Q: What does ωB97M(2)//PBE0-D3(BJ) give for the gas-phase reaction Bi(iBu)Cl2 → BiCl2 + iBu (remark: not checked against measurements)?
A: The BDE_298 is 213.0 kJ/mol.

Task: estimate the r2SCAN-D4//PBE0-D3(BJ) result for the gas-phase reaction AlF3(CO) → AlF3 + CO (remark: this method missed its lab check).
Answer: BDE_298 65.9 kJ/mol

Task: estimate the ωB97M-V//PBE0-D3(BJ) result for the gas-phase reaction SiMe3(dmp) → SiMe3 + dmp (dmp: 3-dimethylaminopropyl) (remark: not checked against measurements).
Answer: BDE_298 379.8 kJ/mol, reaction Gibbs free energy at 298 K and 1 bar 322 kJ/mol, reaction Gibbs free energy at 500 K and 1 bar 280 kJ/mol and reaction Gibbs free energy at 700 K and 1 bar 237 kJ/mol

Q: What does ωB97M(2)//PBE0-D3(BJ) give for the gas-phase reaction MoCl5(CO) → MoCl5 + CO (remark: this method missed its lab check)?
A: The BDE_298 is 30.9 kJ/mol.